{"formula": "AlGa₅NP₂As₃", "sg": "Cm", "xc": "r2SCAN", "mixing energy relative to Ga₆NP₂As₃ and Al₆NP₂As₃ in the Cm structure [meV/atom]": -26.32}